Simulation summary

Formula & Space group & System & Theory & Remark & Result & measured \\
\hline
Mg2HgZnTe4 & R3m & - & LDA & - & E_f -0.53 eV per atom & - \\
NaVTe3 & C2221 & - & PBEsol & - & min. optical phonon freq. at Γ (imag. as negative) -25.21 cm-1 & - \\
K & Im-3m & +1% biaxial strain in the (001) plane & PBEsol & - & room-temperature resistivity 6.2 μΩ-cm & unstrained K (Im-3m): resistivity = 6.8 μΩ cm (293 K) \\
VS2 & P42/mnm & - & PBEsol & - & average volume per atom 16.7 Å³/atom & - \\
BaGe2Si2 & P-3m1 & - & PBEsol & - & compression modulus 53 GPa & - \\
MgNbPt2 & P4/mmm & - & HSEsol & - & compression modulus 186 GPa & - \\
LuRu2RhB2 & Cmmm & - & PET-OMat-S (machine-learned potential) & - & GH 107.5 GPa; Young's modulus (Voigt–Reuss–Hill average) 276.7 GPa; isotropic Poisson ratio (VRH) 0.287; longitudinal wave speed cL in a polycrystal 5.809 km/s; shear sound speed (polycrystalline) 3.174 km/s; Debye temperature ΘD from the average sound velocity 448.0 K & - \\
ZrRhNiGa & F-43m & - & r2SCAN & - & mass density 8.991 g/cm^3; ⟨dNN⟩ 2.684 Å; a-axis lattice constant 6.200 Å; ⟨dNN⟩ (Ga site, 8-fold coordination) 2.684 Å & - \\
CdI2-type VI2 & - & +1.5% [1-100] uniaxial strain & LDA & - & magnetic moment per atom 1.00 μB/atom & - \\
Ta2Ni3Ir & R-3m & - & r²SCAN-L & - & E_f -0.32 eV per atom & - \\
VIr2Zn & P4/mmm & at 2 GPa & PBEsol & - & average volume per atom 13.4 Å³/atom & - \\
Pb6STe5 & P-3m1 & - & MACE-MPA-0 (machine-learned potential) & - & average volume per atom 34.0 Å³/atom & - \\
Cs2MoOCl5 & I4mm & - & PBEsol & without LO-TO splitting & maximum zone-center phonon frequency (no LO-TO splitting) 953 cm-1 & - \\
HgZnTe2 & I-42d & at 1.5 GPa & PBEsol & - & average volume per atom 30.0 Å³/atom & - \\
NiPtCu8 & P4/m & - & r2SCAN & without LO-TO splitting & maximum zone-center phonon frequency (no LO-TO splitting) 250 cm-1 & - \\
NiPt & R-3m & - & HSE06 & without LO-TO splitting & maximum zone-center phonon frequency (no LO-TO splitting) 226 cm-1 & - \\
SrGa4O7 & C2/c & -0.75% [010] uniaxial strain & SCAN0 & - & calculated smallest valence-to-conduction band gap at the same k-point 5.394 eV & - \\
Zn4SeSPo2 & I-4 & +1% [110] uniaxial strain & PBEsol+D3 & - & ΔE vs. the undeformed cell 0.463 meV per atom; σ_uniaxial (tensile > 0) 0.581 GPa & - \\
Al2B3As3Sb2 & Imm2 & at 16 GPa & r2SCAN & - & smallest first-neighbour distance of aluminum 2.312 Å & - \\
SrNi2Si2 & I4/mmm & ε_biax = -3.6% in the (001) plane & HSE06 & - & average volume per atom 16.4 Å³/atom & - \\
Mg2TeSe & P4/mmm & - & vdW-DF3-opt1 & - & energy of mixing ΔE_mix (reference states: MgSe and MgTe, both in space group Fm-3m) 55.91 meV per atom & - \\
NbPd2 & Immm & - & HISS & - & calculated bandgap 0.00 eV & - \\
ordered LaSe0.75S0.25 & Pm-3m & - & HSE06 & - & calculated bandgap 0.00 eV & - \\
Ag2CdSiS3Se & Cm & - & PBEsol & - & hole conductivity effective mass (directional harmonic mean) 1.010 m_0; GH 17.49 GPa; Young's modulus (Voigt–Reuss–Hill average) 48.07 GPa; isotropic Poisson ratio (VRH) 0.374; longitudinal wave speed cL in a polycrystal 4.192 km/s & - \\